Simulation summary

4H-silicon carbide, La_Si, 4H polytype, quasicubic silicon site, -1 charge state, without phonon-electron scattering, orientational average by HSE06 (partly with r2SCAN force constants) + T-matrix and Boltzmann transport (remark: the same calculation in r2SCAN missed its lab check on dopants that give free carriers; the defect's scattering is probably a little low; from a small supercell, whose images affect the defect strongly) -> lattice thermal conductivity at 300 K for a defect concentration of 1 × 10¹⁷ cm⁻³ 467 W/(m K), κL at 300 K with 1 × 10¹⁸ defects/cm³ 435 W/(m K), lattice thermal conductivity at 300 K for a defect concentration of 1 × 10¹⁹ cm⁻³ 316 W/(m K), lattice thermal conductivity at 300 K for a defect concentration of 1 × 10²⁰ cm⁻³ 132 W/(m K)
cubic diamond (carbon), La_C, -1 charge state, 1 × 10²⁰ defects per cm³, excluding phonon scattering by free carriers by HSE06 (partly with r2SCAN force constants) + T-matrix and Boltzmann transport (remark: the same calculation in r2SCAN missed its lab check on dopants that give free carriers; from a small supercell, whose images affect the defect strongly) -> lattice thermal conductivity at 300 K with a boundary scattering length of 20 nm 60.2 W/(m K), lattice thermal conductivity at 300 K with a boundary scattering length of 100 nm 154 W/(m K), lattice thermal conductivity at 300 K with a boundary scattering length of 1000 nm 273 W/(m K)
wurtzite AlN (P63mc), Co on Al's site, charge -1, 3 unpaired electrons, no free-carrier scattering, 1e20 defects/cm³ by PBEsol (partly with r2SCAN force constants) + T-matrix and Boltzmann transport (remark: the same calculation in r2SCAN missed its lab check on dopants that give free carriers; the defect's scattering is probably a little low; leaves out scattering by the defect's spin or reorientation) -> κL (⊥ c, 300 K) 151 W/(m K), phonon thermal conductivity parallel to the c-axis at T = 300 K 147 W/(m K)